In experiments on Cd2P2Se6 (R-3), the band gap is 2.28 eV (rhombohedral). At the HSE06 hybrid DFT level, cadmium phosphorus triselenide (Cd$_2$P$_2$Se$_6$) in R$\bar{3}$ shows a calculated electronic band gap of 2.12 eV.
According to DFT (PBE), Be$_4$Ti$_3$O$_8$ in C2/m has a net magnetic moment μ of 0.00 Bohr magnetons per atom.
At the r2SCAN meta-GGA level, Ca4BiBr5 in C2/m shows a net magnetic moment μ of 0.00 Bohr magnetons per atom.
According to r²SCAN+U, CrGeO4 in Pmn21 (remark: the magnetic order is undecided) has a net magnetic moment μ of 0.33 Bohr magnetons per atom.